Calculated properties

## amorphous InGaZnO4, In atom (neighbours O at 2.00, 2.06, 2.17, 2.18 and 2.24 Å; nearest metal Zn at 3.09 Å; 4.73 Å from the defect) at an O vacancy holding two H (charge +1; as H2; the missing O was bonded to 2 In and 1 Ga; nearest metals In at 2.1 Å, Ga at 2.3 Å, In at 3.0 Å, Ga at 3.7 Å and Ga at 3.8 Å)
LAK on r2SCAN geometries results
remark: a learned potential made the glass; it may ionize in a larger cell; this form is never the stable one in HSE06
s contribution to the local spin moment in the PAW sphere: 0.005 electrons
p component of the local spin magnetization in the PAW sphere: 0.000 electrons
d-orbital spin population in the atom's PAW sphere: 0.000 electrons